Calculated properties

- Si27C18O45H54 supercell representing low-k OSG (SiCOH) with 2 terminal methyls per 3 Si, reaction Si-O + H2O → Si-OH + H-O of one molecule with one Si-O bond, at one 1.63 Å bond picked as typical, with the attacked Si bonded to 3 O and 1 C, and the leaving O to 2 Si at an angle of 145° to the bond: transition-state theory on r2SCAN+rVV10 (remark: not checked against measurements; the glass is a bond-switching model; no tunnelling or back reaction) log10 of the prefactor in s⁻¹ (including the zero-point term, 900 °C) 11.9
- hydrogenated amorphous silicon carbonitride (a-SiCN:H, 39 at.% H, Si36N22C28H54 cell), reaction Si-H + NH3 → Si-NH2 + H2 of one molecule with one Si-H bond, at one 1.49 Å bond picked as typical, with the attacked Si bonded to 2 H and 2 C, and the leaving H to 1 Si: transition-state theory on r2SCAN+rVV10 (remark: not checked against measurements; the glass is a bond-switching model; no tunnelling or back reaction) log10 of the prefactor in s⁻¹ (including the zero-point term, 25 °C) 11.5, log10 of the rate constant in s⁻¹ (once the molecule is beside the bond, 400 °C) -4.3, log10 of the prefactor in s⁻¹ (including the zero-point term, 400 °C) 10.6, log10 of the rate constant in s⁻¹ (once the molecule is beside the bond, 900 °C) 1.7, log10 of the prefactor in s⁻¹ (including the zero-point term, 900 °C) 10.3
- OSG (SiCOH) with one methyl group per three Si atoms (modeled as Si30C10O55H30), reaction Si-O + HF → Si-F + H-O of one molecule with one Si-O bond, at one 1.61 Å bond picked as typical, with the attacked Si bonded to 4 O, and the leaving O to 2 Si at an angle of 132° to the bond: transition-state theory on r2SCAN+rVV10 (remark: not checked against measurements; the glass is a bond-switching model; the highest of 2 saddles; no tunnelling or back reaction) log10 of the prefactor in s⁻¹ (including the zero-point term, 25 °C) 13.0, log10 of the rate constant in s⁻¹ (once the molecule is beside the bond, 400 °C) 1.8, log10 of the rate per bond in s⁻¹ (in equilibrium with the gas at 1 bar, 400 °C) -1.6, log10 of the prefactor in s⁻¹ (including the zero-point term, 400 °C) 12.2, log10 of the rate constant in s⁻¹ (once the molecule is beside the bond, 900 °C) 6.0, log10 of the rate per bond in s⁻¹ (in equilibrium with the gas at 1 bar, 900 °C) 1.4
- fluorinated silicate glass (SiOF) containing 7 at.% F (Si36F8O68 cell), reaction Si-F + HF → Si-F + HF of one molecule with one Si-F bond, at one 1.58 Å bond picked for a low transition state, with the attacked Si bonded to F at 1.58, O at 1.60, O at 1.61 and O at 1.61 Å, and the leaving F to Si at 1.58 Å, the 2nd of 2 such: transition-state theory on r2SCAN+rVV10 (remark: not checked against measurements; the glass is a bond-switching model; no tunnelling or back reaction) log10 of the prefactor in s⁻¹ (including the zero-point term, 25 °C) 13.0, log10 of the rate constant in s⁻¹ (once the molecule is beside the bond, 400 °C) 0.9, log10 of the rate per bond in s⁻¹ (in equilibrium with the gas at 1 bar, 400 °C) -2.1, log10 of the prefactor in s⁻¹ (including the zero-point term, 400 °C) 12.2, log10 of the rate constant in s⁻¹ (once the molecule is beside the bond, 900 °C) 5.4, log10 of the rate per bond in s⁻¹ (in equilibrium with the gas at 1 bar, 900 °C) 1.3
- borophosphosilicate glass with three B and two P to 14 Si (modelled as Si28B6P4O75), reaction P-O + NH3 → P-NH2 + H-O of one molecule with one P-O bond, at one 1.57 Å bond picked as typical, with the attacked P bonded to 4 O, and the leaving O to 1 P and 1 Si at an angle of 138° to the bond: transition-state theory on r2SCAN+rVV10 (remark: not checked against measurements; the glass is a bond-switching model; other bonds change too; the highest of 2 saddles; the H passes by way of another atom; includes the molecule's move from another atom, where it may react more easily; a higher saddle may lie on the way; no tunnelling or back reaction) log10 of the prefactor in s⁻¹ (including the zero-point term, 25 °C) 15.6, log10 of the rate constant in s⁻¹ (once the molecule is beside the bond, 400 °C) 0.3, log10 of the prefactor in s⁻¹ (including the zero-point term, 400 °C) 14.3, log10 of the rate constant in s⁻¹ (once the molecule is beside the bond, 900 °C) 5.9, log10 of the prefactor in s⁻¹ (including the zero-point term, 900 °C) 13.9
- hydrogenated amorphous SiC with 42 atomic percent hydrogen (simulated as Si40C44H60), reaction Si-Si + HF → Si-F + H-Si of one molecule with one Si-Si bond, at one 2.47 Å bond picked for a low transition state, with the attacked Si bonded to 3 C and 1 Si, and the leaving Si to 3 C and 1 Si at angles of 101°, 110° and 119° to the bond: transition-state theory on r2SCAN+rVV10 (remark: not checked against measurements; the glass is a bond-switching model; other bonds change too; no tunnelling or back reaction) log10 of the prefactor in s⁻¹ (including the zero-point term, 25 °C) 14.7, log10 of the rate constant in s⁻¹ (once the molecule is beside the bond, 400 °C) 8.6, log10 of the rate per bond in s⁻¹ (in equilibrium with the gas at 1 bar, 400 °C) -0.2, log10 of the prefactor in s⁻¹ (including the zero-point term, 400 °C) 13.7, log10 of the rate constant in s⁻¹ (once the molecule is beside the bond, 900 °C) 10.5, log10 of the rate per bond in s⁻¹ (in equilibrium with the gas at 1 bar, 900 °C) 2.5
- SiO2 glass, reaction Si-O + H2 → Si-H + H-O of one molecule with one Si-O bond, at one 1.65 Å bond picked for a low transition state, with the attacked Si bonded to 4 O, and the leaving O to 2 Si at an angle of 157° to the bond: transition-state theory on r2SCAN+rVV10 (remark: not checked against measurements; a learned potential made the glass; no tunnelling or back reaction) log10 of the prefactor in s⁻¹ (including the zero-point term, 900 °C) 11.4
- organosilicate glass (SiCOH) with one methyl group to each Si (modelled as Si22C22O33H66), reaction Si-CH3 + H2 → Si-H + CH4 of one molecule with one Si-CH3 bond, at one 1.85 Å bond picked as typical, with the attacked Si bonded to 3 O and 1 C, and the leaving C to 3 H and 1 Si at angles of 110°, 111° and 112° to the bond: transition-state theory on r2SCAN+rVV10 (remark: not checked against measurements; the glass is a bond-switching model; other bonds change too; no tunnelling or back reaction) log10 of the prefactor in s⁻¹ (including the zero-point term, 25 °C) 10.4, log10 of the rate constant in s⁻¹ (once the molecule is beside the bond, 400 °C) -12.0, log10 of the rate per bond in s⁻¹ (in equilibrium with the gas at 1 bar, 400 °C) -16.9, log10 of the prefactor in s⁻¹ (including the zero-point term, 400 °C) 10.5, log10 of the rate constant in s⁻¹ (once the molecule is beside the bond, 900 °C) -2.6, log10 of the rate per bond in s⁻¹ (in equilibrium with the gas at 1 bar, 900 °C) -7.0